Simulation summary

crystal; symmetry; functional; onset of direct absorption at 1 per μm [eV]; theoretical onset above band gap [eV]; onset of direct absorption at 10 per μm [eV]; direct absorption at 589 nm [per μm]; efficiency of an ideal solar cell 0.5 μm thick by direct absorption [%]
Na3In2GaO6; C2/m; r2SCAN shifted to the HSE06 gap; 4.35; 0.45; 4.81; 0.00; 0.0
BiAlO3; Pcca; r2SCAN shifted to the HSE06 gap; 4.19; 0.69; 4.93; 0.00; 0.0